Within optB88-vdW//rev-vdW-DF2, a layer of SiH$_{3}$ adsorbed on the silicon-terminated (10$\bar{1}$1) face of hexagonal-phase MoSi$_{2}$ (surface cell area 1.07 nm²) (remark: not checked against measurements; the surface itself rearranges; at best metastable in rev-vdW-DF2) is found to have a mean reaction energy per adsorbate for forming the adlayer from SiH$_{4}$(g) and H$_{2}$(g), at 7.5 nm⁻² of -0.26 eV and a mean reaction energy per adsorbate for forming the adlayer from SiH$_{4}$(g) and H$_{2}$(g), at 8.4 nm⁻² of -0.21 eV.
an adlayer of Me-amd on Si-terminated MnP-type RhSi(011) (axes b < a < c) (1.58 nm² cell, Me-amd: N,N'-dimethylacetamidinate) was studied in rev-vdW-DF2 (remark: not checked against measurements), where its mean formation energy per adsorbate at 4.4 per nm², referenced to CH$_{4}$(g), NH$_{3}$(g) and H$_{2}$(g) equals 3.62 eV.
Within r2SCAN+rVV10//rev-vdW-DF2, Si-terminated TiSi(210) (unit cell with b < c < a) with an adsorbed layer of SiF (surface cell area 0.97 nm²) (remark: not checked against measurements) is found to have a mean formation energy per adsorbate at 1.0 per nm², referenced to HF(g), SiH$_{4}$(g) and H$_{2}$(g) of -0.97 eV, a mean formation energy per adsorbate at 6.2 per nm², referenced to HF(g), SiH$_{4}$(g) and H$_{2}$(g) of -1.55 eV, a mean formation energy per adsorbate at 8.2 per nm², referenced to HF(g), SiH$_{4}$(g) and H$_{2}$(g) of -1.50 eV, a mean formation energy per adsorbate at 10.3 per nm², referenced to HF(g), SiH$_{4}$(g) and H$_{2}$(g) of -1.47 eV, a mean formation energy per adsorbate at 12.3 per nm², referenced to HF(g), SiH$_{4}$(g) and H$_{2}$(g) of -1.38 eV and a mean formation energy per adsorbate at 13.3 per nm², referenced to HF(g), SiH$_{4}$(g) and H$_{2}$(g) of -1.28 eV.
an adlayer of atomic N on Si-terminated NbSi2(10-12) (1.53 nm² cell) was studied in r2SCAN+rVV10//rev-vdW-DF2 (remark: not checked against measurements), where its adsorbate formation energy averaged over the layer, 0.7 nm⁻², with the chemical potential set by N$_{2}$(g) equals -1.27 eV.
Within RPBE//rev-vdW-DF2, atomic oxygen adsorbed as a layer on Al/Co-terminated CoAl(110) (surface cell area 0.91 nm²) (remark: not checked against measurements; the surface itself rearranges; may include the slab's own magnetism; the program warned about an electronic state) is found to have an adsorbate formation energy averaged over the layer, 13.2 nm⁻², with the chemical potential set by O$_{2}$(g) of -2.75 eV.
Within RPBE//rev-vdW-DF2, an adlayer of OH on N-terminated ε-TaN(10-11) (1.12 nm² cell) (remark: not checked against measurements; the surface itself rearranges; at best metastable in rev-vdW-DF2; a forced packing, past saturation) is found to have a mean reaction energy per adsorbate for forming the adlayer from H$_{2}$O(g) and H$_{2}$(g), at 14.3 nm⁻² of -0.38 eV.
an adlayer of NH on Si-terminated C54-TiSi2(111) (1.36 nm² cell) was studied in r2SCAN+rVV10//rev-vdW-DF2 (remark: not checked against measurements; the surface itself rearranges; lies above a mixture of thinner and denser layers in rev-vdW-DF2), where its mean reaction energy per adsorbate for forming the adlayer from NH$_{3}$(g) and H$_{2}$(g), at 8.8 nm⁻² equals -0.47 eV.
the tungsten (110) surface with adsorbed OH (surface cell area 1.14 nm²) was studied in rev-vdW-DF2, where its mean reaction energy per adsorbate for forming the adlayer from H$_{2}$O(g) and H$_{2}$(g), at 12.3 nm⁻² equals -1.25 eV, its mean reaction energy per adsorbate for forming the adlayer from H$_{2}$O(g) and H$_{2}$(g), at 14.1 nm⁻² equals -1.21 eV and its mean reaction energy per adsorbate for forming the adlayer from H$_{2}$O(g) and H$_{2}$(g), at 14.9 nm⁻² equals -1.12 eV.
Within RPBE//rev-vdW-DF2, Cp-covered Si-terminated TaSi$_{2}$(10$\bar{1}$2) (surface cell area 2.04 nm²) (remark: not checked against measurements) is found to have a mean reaction energy per adsorbate for forming the adlayer from CH$_{4}$(g) and H$_{2}$(g), at 0.5 nm⁻² of 6.64 eV, a mean reaction energy per adsorbate for forming the adlayer from CH$_{4}$(g) and H$_{2}$(g), at 1.0 nm⁻² of 6.66 eV, a mean reaction energy per adsorbate for forming the adlayer from CH$_{4}$(g) and H$_{2}$(g), at 1.5 nm⁻² of 6.84 eV, a mean reaction energy per adsorbate for forming the adlayer from CH$_{4}$(g) and H$_{2}$(g), at 2.0 nm⁻² of 6.87 eV, a mean reaction energy per adsorbate for forming the adlayer from CH$_{4}$(g) and H$_{2}$(g), at 2.9 nm⁻² of 6.99 eV and a mean reaction energy per adsorbate for forming the adlayer from CH$_{4}$(g) and H$_{2}$(g), at 3.4 nm⁻² of 7.06 eV.
C adlayer on the Ru(0001) surface (surface cell area 1.02 nm²) was studied in RPBE//rev-vdW-DF2, where its mean reaction energy per adsorbate for forming the adlayer from CH$_{4}$(g) and H$_{2}$(g), at 1.0 nm⁻² equals 1.46 eV, its mean reaction energy per adsorbate for forming the adlayer from CH$_{4}$(g) and H$_{2}$(g), at 3.9 nm⁻² equals 1.60 eV, its mean reaction energy per adsorbate for forming the adlayer from CH$_{4}$(g) and H$_{2}$(g), at 5.9 nm⁻² equals 1.82 eV, its mean reaction energy per adsorbate for forming the adlayer from CH$_{4}$(g) and H$_{2}$(g), at 7.9 nm⁻² equals 2.03 eV, its mean reaction energy per adsorbate for forming the adlayer from CH$_{4}$(g) and H$_{2}$(g), at 9.8 nm⁻² equals 2.27 eV and its mean reaction energy per adsorbate for forming the adlayer from CH$_{4}$(g) and H$_{2}$(g), at 11.8 nm⁻² equals 2.52 eV.
an adlayer of N(CH3)2 on Ni-terminated δ-Ni2Si(100) (axes b < a < c) (1.05 nm² cell) was studied in r2SCAN+rVV10//rev-vdW-DF2 (remark: not checked against measurements; a forced packing, past saturation; may be too high, as it was run without spin), where its mean formation energy per adsorbate at 6.7 per nm², referenced to CH$_{4}$(g), NH$_{3}$(g) and H$_{2}$(g) equals 2.22 eV.
Within r2SCAN+rVV10//rev-vdW-DF2, N(CH$_{3}$)$_{2}$* on Ni/Si-terminated NiSi(111) (surface cell area 1.16 nm²) (remark: not checked against measurements) is found to have a mean formation energy per adsorbate at 0.9 per nm², referenced to CH$_{4}$(g), NH$_{3}$(g) and H$_{2}$(g) of 0.75 eV, a mean formation energy per adsorbate at 1.7 per nm², referenced to CH$_{4}$(g), NH$_{3}$(g) and H$_{2}$(g) of 0.76 eV, a mean formation energy per adsorbate at 2.6 per nm², referenced to CH$_{4}$(g), NH$_{3}$(g) and H$_{2}$(g) of 0.76 eV, a mean formation energy per adsorbate at 3.5 per nm², referenced to CH$_{4}$(g), NH$_{3}$(g) and H$_{2}$(g) of 0.90 eV, a mean formation energy per adsorbate at 4.3 per nm², referenced to CH$_{4}$(g), NH$_{3}$(g) and H$_{2}$(g) of 1.05 eV and a mean formation energy per adsorbate at 5.2 per nm², referenced to CH$_{4}$(g), NH$_{3}$(g) and H$_{2}$(g) of 1.25 eV.
Within RPBE//rev-vdW-DF2, C adlayer on the Rh(111) surface (surface cell area 1.01 nm²) is found to have a mean reaction energy per adsorbate for forming the adlayer from CH$_{4}$(g) and H$_{2}$(g), at 1.0 nm⁻² of 1.76 eV, a mean reaction energy per adsorbate for forming the adlayer from CH$_{4}$(g) and H$_{2}$(g), at 4.0 nm⁻² of 1.87 eV, a mean reaction energy per adsorbate for forming the adlayer from CH$_{4}$(g) and H$_{2}$(g), at 6.0 nm⁻² of 2.04 eV, a mean reaction energy per adsorbate for forming the adlayer from CH$_{4}$(g) and H$_{2}$(g), at 7.9 nm⁻² of 2.21 eV, a mean reaction energy per adsorbate for forming the adlayer from CH$_{4}$(g) and H$_{2}$(g), at 8.9 nm⁻² of 2.38 eV and a mean reaction energy per adsorbate for forming the adlayer from CH$_{4}$(g) and H$_{2}$(g), at 9.9 nm⁻² of 2.54 eV.
an adlayer of IrCp on Ir(211) (surface cell area 1.82 nm²) was studied in r2SCAN+rVV10//rev-vdW-DF2 (remark: not checked against measurements), where its average formation energy per adsorbate at a coverage of 4.4 nm⁻², relative to bulk Ir and gas-phase CH$_{4}$ and H$_{2}$ equals 5.53 eV.
atomic carbon adsorbed as a layer on Si-terminated NiSi$_{2}$(111) (surface cell area 1.15 nm²) was studied in optB88-vdW//rev-vdW-DF2 (remark: not checked against measurements), where its mean reaction energy per adsorbate for forming the adlayer from CH$_{4}$(g) and H$_{2}$(g), at 0.9 nm⁻² equals 3.05 eV.
an adlayer of TiCp on N/Ti-terminated TiN(100) (surface cell area 1.34 nm²) was studied in r2SCAN+rVV10//rev-vdW-DF2 (remark: not checked against measurements; at best metastable in rev-vdW-DF2), where its average formation energy per adsorbate at a coverage of 4.5 nm⁻², relative to bulk Ti and gas-phase CH$_{4}$ and H$_{2}$ equals 5.19 eV.